r2SCAN predicts that the (010) surface of AlBN2 (Cm) (4.0 Å film) has a mean distance to the closest neighbouring atom of 1.516 Å, a slab thickness d between the centres of the outermost atoms of 3.000 Å and a shortest interatomic distance of 1.310 Å. PBE predicts that NbTaTe8(100) (No. 89) (6.6-Å-thick slab) has a mean distance to the closest neighbouring atom of 2.892 Å, a slab thickness d between the centres of the outermost atoms of 4.346 Å and a shortest interatomic distance of 2.864 Å. r2SCAN gives LuCsS2(11-20) (No. 166) (4.0-Å-thick slab) a mean distance to the closest neighbouring atom of 2.821 Å, a slab thickness d between the centres of the outermost atoms of 2.873 Å and a shortest interatomic distance of 2.553 Å. PBEsol gives ZnMgO2(11-20) (No. 156) (8.2-Å-thick slab) a mean distance to the closest neighbouring atom of 1.923 Å, a slab thickness d between the centres of the outermost atoms of 6.544 Å and a shortest interatomic distance of 1.865 Å. PBE+D3(BJ) gives a freestanding sheet of NbInP2Br2 (No. 6) (1-layer) a mean distance to the closest neighbouring atom of 2.533 Å, a thickness d from the bottommost to the topmost atom of 3.231 Å, an a of 3.677 Å and a unit-cell parameter b of 6.713 Å. PBE predicts that a freestanding sheet of Ge4Te3Se has a mean distance to the closest neighbouring atom of 2.656 Å, a thickness d from the bottommost to the topmost atom of 3.082 Å, an a of 8.364 Å, a unit-cell parameter b of 8.707 Å, an average distance between Se and its 3 nearest neighbours of 2.607 Å and an average distance between Te and its 3 nearest neighbours of 2.835 Å. LDA predicts that MoW2Nb2(100) (No. 12) (12.9-Å-thick slab) has a mean distance to the closest neighbouring atom of 2.620 Å, a slab thickness d between the centres of the outermost atoms of 11.29 Å and a shortest interatomic distance of 2.523 Å. PBE gives the (010) surface of Ti2NbN3 (Immm) (4.3 Å film) a mean distance to the closest neighbouring atom of 2.107 Å, a slab thickness d between the centres of the outermost atoms of 2.304 Å and a shortest interatomic distance of 2.100 Å. PBEsol gives a film, in (10-10) orientation, of GaZnAu (thickness ≈ 12 Å, indices referred to the ordered cell, Ag substituted for the outermost Au) a mean distance to the closest neighbouring atom of 2.640 Å, a thickness d from the bottommost to the topmost atom of 10.76 Å and a nearest-neighbour distance from a substitution site to the rest of the slab of 2.609 Å. PBE+D3(BJ) predicts that a freestanding sheet of Janus SnSSe (4-layer) has a mean distance to the closest neighbouring atom of 2.642 Å, a thickness d from the bottommost to the topmost atom of 20.87 Å and a mean spacing of neighbouring layers of 5.930 Å. rev-vdW-DF2 gives a freestanding sheet of GeBiSbTe4 (No. 160) (2-layer) a mean distance to the closest neighbouring atom of 3.005 Å, a thickness d from the bottommost to the topmost atom of 25.14 Å and a mean spacing of neighbouring layers of 13.97 Å. PBE predicts that NiRuTa4(100) (No. 97) (9.4-Å-thick slab) has a mean distance to the closest neighbouring atom of 2.580 Å, a slab thickness d between the centres of the outermost atoms of 7.475 Å and a shortest interatomic distance of 2.509 Å. rev-vdW-DF2 gives a freestanding sheet of 2H-WTe2 (4-layer) a mean distance to the closest neighbouring atom of 2.734 Å, a thickness d from the bottommost to the topmost atom of 24.86 Å and a mean spacing of neighbouring layers of 7.077 Å. r2SCAN gives the (010) surface of WZrSi2 (Pmc21) (5.0 Å film) a mean distance to the closest neighbouring atom of 2.497 Å, a slab thickness d between the centres of the outermost atoms of 4.325 Å and a shortest interatomic distance of 2.362 Å. PBE+D3(BJ) gives a freestanding sheet of ZrS2 (No. 186) (1-layer) a mean distance to the closest neighbouring atom of 2.562 Å, a thickness d from the bottommost to the topmost atom of 2.920 Å and an a of 3.647 Å. rVV10 gives a sheet of graphite (C) (P63/mmc) (1 layer) a mean distance to the closest neighbouring atom of 1.427 Å, a thickness d from the bottommost to the topmost atom of 0.000 Å and an a of 2.471 Å.